rhenium dioxide trifluoride in Cmce | G0W0 with the Bethe-Salpeter equation (from r²SCAN) | calculated optical bandgap at the G0W0/BSE level 3.43 eV | lowest direct exciton energy (G0W0+BSE) 3.43 eV | calculated binding energy of the exciton associated with the optical gap 3.73 eV
tribarium silicate in I4/mcm | G0W0 with the Bethe-Salpeter equation (from r²SCAN) | calculated optical bandgap at the G0W0/BSE level 5.11 eV | lowest direct exciton energy (G0W0+BSE) 5.13 eV | calculated binding energy of the exciton associated with the optical gap 0.65 eV
Cd₃TeS₂ in Fdd2 | G0W0 with the Wannier-Mott model (from r²SCAN) (remark: with the binding by the Wannier-Mott model) | calculated optical bandgap at the G0W0/BSE level 1.88 eV | lowest direct exciton energy (G0W0+BSE) 1.88 eV
Ba3Sr4O7 in Immm | G0W0 with the Bethe-Salpeter equation (from r²SCAN) | calculated optical bandgap at the G0W0/BSE level 3.97 eV | lowest direct exciton energy (G0W0+BSE) 3.98 eV | calculated binding energy of the exciton associated with the optical gap 0.51 eV
SrBi₂O₆ in P-31m | G0W0 with the Bethe-Salpeter equation (from r²SCAN) (remark: estimated for the indirect exciton, with the direct one at 3.11 eV) | calculated optical bandgap at the G0W0/BSE level 2.91 eV [measured: optical gap = 1.93 eV (diffuse reflectance)]
ordered Mg₀.₇₅Zn₀.₂₅S in P-43m | G0W0 with the Bethe-Salpeter equation (from r²SCAN) | calculated optical bandgap at the G0W0/BSE level 4.77 eV | lowest direct exciton energy (G0W0+BSE) 4.77 eV | calculated binding energy of the exciton associated with the optical gap 0.23 eV
CaGe₄O₉ in C2 | G0W0 with the Bethe-Salpeter equation (from r²SCAN) | calculated optical bandgap at the G0W0/BSE level 5.65 eV | lowest direct exciton energy (G0W0+BSE) 5.65 eV | calculated binding energy of the exciton associated with the optical gap 0.46 eV
Mg₂InSbO₆ in R3 | G0W0 with the Bethe-Salpeter equation (from r²SCAN) (remark: estimated for the indirect exciton, with the direct one at 4.55 eV) | calculated optical bandgap at the G0W0/BSE level 4.44 eV
barium magnesium tantalate in P-3m1 | G0W0 with the Bethe-Salpeter equation (from r²SCAN) (remark: estimated for the indirect exciton, with the direct one at 4.91 eV) | calculated optical bandgap at the G0W0/BSE level 4.66 eV
NaLuO2 in R-3m | G0W0 with the Bethe-Salpeter equation (from r²SCAN) | calculated optical bandgap at the G0W0/BSE level 5.92 eV | lowest direct exciton energy (G0W0+BSE) 5.92 eV | calculated binding energy of the exciton associated with the optical gap 0.52 eV
Ca₂Sn₃O₈ in C2/m | G0W0 with the Bethe-Salpeter equation (from r²SCAN) (remark: estimated for the indirect exciton, with the direct one at 4.77 eV) | calculated optical bandgap at the G0W0/BSE level 4.47 eV
Y₂Si₃O₃N₄ in P2₁ | G0W0 with the Bethe-Salpeter equation (from r²SCAN) (remark: estimated for the indirect exciton, with the direct one at 5.21 eV) | calculated optical bandgap at the G0W0/BSE level 4.68 eV
ordered Ge₀.₁₂₅Si₀.₈₇₅ in P-43m | G0W0 with the Wannier-Mott model (from r²SCAN) (remark: with the binding by the Wannier-Mott model) | calculated optical bandgap at the G0W0/BSE level 1.09 eV | lowest direct exciton energy (G0W0+BSE) 1.09 eV
cubic lanthanum aluminate in Pm-3m | G0W0 with the Bethe-Salpeter equation (from r²SCAN) (remark: estimated for the indirect exciton, with the direct one at 5.29 eV) | calculated optical bandgap at the G0W0/BSE level 5.02 eV [measured: LaAlO3 (perovskite, R-3c): band gap = 5.6 eV]
Sc₃RhO₆ in R-3 | G0W0 with the Bethe-Salpeter equation (from r²SCAN) | calculated optical bandgap at the G0W0/BSE level 2.28 eV | lowest direct exciton energy (G0W0+BSE) 2.28 eV | calculated binding energy of the exciton associated with the optical gap 1.56 eV
LiAlTe2 in I-42d | G0W0 with the Wannier-Mott model (from r²SCAN) (remark: with the binding by the Wannier-Mott model) | calculated optical bandgap at the G0W0/BSE level 3.65 eV | lowest direct exciton energy (G0W0+BSE) 3.65 eV
calcite-type AlBO3 in R-3c | G0W0 with the Bethe-Salpeter equation (from r²SCAN) (remark: estimated for the indirect exciton, with the direct one at 8.24 eV) | calculated optical bandgap at the G0W0/BSE level 8.11 eV
ordered Cd₀.₇₅Zn₀.₂₅Se in P-43m | G0W0 with the Wannier-Mott model (from r²SCAN) (remark: with the binding by the Wannier-Mott model) | calculated optical bandgap at the G0W0/BSE level 1.86 eV | lowest direct exciton energy (G0W0+BSE) 1.86 eV
K4Hf5O12 in P-3m1 | G0W0 with the Bethe-Salpeter equation (from r²SCAN) | calculated optical bandgap at the G0W0/BSE level 4.96 eV | lowest direct exciton energy (G0W0+BSE) 4.96 eV | calculated binding energy of the exciton associated with the optical gap 0.43 eV
ordered Sn₀.₅Ge₀.₅O₂ in P2₁/c | G0W0 with the Bethe-Salpeter equation (from r²SCAN) | calculated optical bandgap at the G0W0/BSE level 3.39 eV | lowest direct exciton energy (G0W0+BSE) 3.39 eV | calculated binding energy of the exciton associated with the optical gap 0.20 eV
ZnAl₄As₄Se in R3m | G0W0 with the Wannier-Mott model (from r²SCAN) (remark: estimated for the indirect exciton, with the direct one at 2.74 eV, and with the binding by the Wannier-Mott model) | calculated optical bandgap at the G0W0/BSE level 2.43 eV
Sr₂RhTaO₆ in I4/m | G0W0 with the Bethe-Salpeter equation (from r²SCAN) | calculated optical bandgap at the G0W0/BSE level 2.50 eV | lowest direct exciton energy (G0W0+BSE) 2.52 eV | calculated binding energy of the exciton associated with the optical gap 0.53 eV
ordered BeTe₀.₅Se₀.₅ in I-42d | G0W0 with the Wannier-Mott model (from r²SCAN) (remark: with the binding by the Wannier-Mott model) | calculated optical bandgap at the G0W0/BSE level 3.42 eV | lowest direct exciton energy (G0W0+BSE) 3.42 eV
silica in Cm | G0W0 with the Bethe-Salpeter equation (from r²SCAN) | calculated optical bandgap at the G0W0/BSE level 7.75 eV | lowest direct exciton energy (G0W0+BSE) 7.75 eV | calculated binding energy of the exciton associated with the optical gap 2.06 eV [measured: SiO2 (amorphous, fused silica): band gap = 9.0 eV (298 K)]